Formula; Symmetry; System; Functional; Remark; Result
ordered Zn₀.₇₅Cd₀.₂₅Te; Amm2, no. 38; -; Stillinger-Weber (force field); -; lowest optical phonon at the zone centre (negative if imaginary) 24.36 cm⁻¹
BaS₂ (barium sulfide); Immm, no. 71; (010) in-plane biaxial strain of +3.6%; DFT-r2SCAN; -; lowest optical phonon at the zone centre (negative if imaginary) 98.89 cm⁻¹
Ca₃S₂BrCl; Cm, no. 8; -; PET-OMat-S (machine-learned potential); -; lowest optical phonon at the zone centre (negative if imaginary) 77.34 cm⁻¹
PbGe5; P-4m2; -; DFT-PBEsol; "metallic, and in good metals electrons carry most of the heat; the lattice part leaves out scattering by electrons, so may be too high"; "lowest optical phonon at the zone centre (negative if imaginary) 24.38 cm⁻¹; mean lattice thermal conductivity at 300 K 7.217 W/(m K); lattice thermal conductivity across the c axis at 300 K 9.064 W/(m K); lattice thermal conductivity along the c axis at 300 K 3.524 W/(m K); mean lattice thermal conductivity at 300 K with a single isotope of each element 7.525 W/(m K)"
NbRuIrCo intermetallic; Pmmm, no. 47; (001) in-plane biaxial strain of -1.6%; DFT-HSE06; -; lowest optical phonon at the zone centre (negative if imaginary) 160.3 cm⁻¹
AuGeAs₂; C2/m, no. 12; (100) in-plane biaxial strain of +1%; MACE-MPA-0 (machine-learned potential); -; lowest optical phonon at the zone centre (negative if imaginary) 52.20 cm⁻¹
ThSeF₂; Pmmn, no. 59; -; DFT-HSE06; -; lowest optical phonon at the zone centre (negative if imaginary) 70.67 cm⁻¹
anti-ReO3 Cu₃N; -; uniaxial strain ε = +1.5% along [111]; AM05; -; lowest optical phonon at the zone centre (negative if imaginary) 84.04 cm⁻¹
PbO2; I41/amd; -; PET-MAD-S 1.6 (machine-learned potential); -; lowest optical phonon at the zone centre (negative if imaginary) 64.55 cm⁻¹
Nb₃Pt₄ intermetallic; I4/mmm, no. 139; -; DFT-PBEsol; -; lowest optical phonon at the zone centre (negative if imaginary) 61.64 cm⁻¹
Na2MgPbSe4; I-4; at 1 GPa; PET-OMAD-S (machine-learned potential); doubtful: it relaxed to a cell whose proportions differ from the given one's by over 8%; lowest optical phonon at the zone centre (negative if imaginary) 37.17 cm⁻¹
Ti₃Cu₄ intermetallic; I4/mmm, no. 139; uniaxial strain ε = -1% along [001]; MACE-MPA-0 (machine-learned potential); -; lowest optical phonon at the zone centre (negative if imaginary) 108.0 cm⁻¹
AlLaPAs; R3m, no. 160; lattice parameters set to TlAlPAs values; DFT-r2SCAN; -; lowest optical phonon at the zone centre (negative if imaginary) -59.53 cm⁻¹
Co₂FeAl intermetallic; P4/mmm, no. 123; -; DFT-PBEsol; -; lowest optical phonon at the zone centre (negative if imaginary) 162.4 cm⁻¹
MoP₂ (molybdenum phosphide); Cmc2₁, no. 36; uniaxial strain ε = -1.5% along [100]; DFT-PBEsol; -; lowest optical phonon at the zone centre (negative if imaginary) 216.6 cm⁻¹
AlB2-type ScB₂; -; (0001) in-plane biaxial strain of +1.6%; DFT (LDA); -; lowest optical phonon at the zone centre (negative if imaginary) 422.4 cm⁻¹
Mg₂SrPAs; P3m1, no. 156; -; DFT-PBEsol; -; "lowest optical phonon at the zone centre (negative if imaginary) 115.1 cm⁻¹; mean electronic relative permittivity 8.464; long-wavelength refractive index (mean over directions) 2.909"
COS; R3m; -; optPBE-vdW; -; lowest optical phonon at the zone centre (negative if imaginary) 101.8 cm⁻¹
Bi₂SrBaO₂Te₃; Cm, no. 8; -; DFT-PBEsol; -; lowest optical phonon at the zone centre (negative if imaginary) 43.93 cm⁻¹
Ba₄AsSe₂F; P2/m, no. 10; -; DFT-PBEsol; -; lowest optical phonon at the zone centre (negative if imaginary) -81.71 cm⁻¹
Ag₆InSb (silver indium antimonide); P6̄m2, no. 187; -; DFT-PBEsol; -; "lowest optical phonon at the zone centre (negative if imaginary) 65.90 cm⁻¹; resistivity from phonons at 300 K (in the basal plane) 12.72 μΩ cm; resistivity from phonons at 300 K (along c) 10.22 μΩ cm; electron-phonon coupling constant λ 0.309; electrons' mean free path at 300 K 12.71 nm"
MoCu₂ intermetallic; I4/mmm, no. 139; -; DFT-PBEsol; -; lowest optical phonon at the zone centre (negative if imaginary) 157.0 cm⁻¹
MAX-phase GaMo₂C; -; (0001) in-plane biaxial strain of +2%; HSEsol; -; lowest optical phonon at the zone centre (negative if imaginary) 87.96 cm⁻¹
BaSi₂ (barium silicide); P4₃32, no. 212; uniaxial ε_[001] = +1.5%, ε⊥ = 0; DFT-r2SCAN; -; lowest optical phonon at the zone centre (negative if imaginary) 56.46 cm⁻¹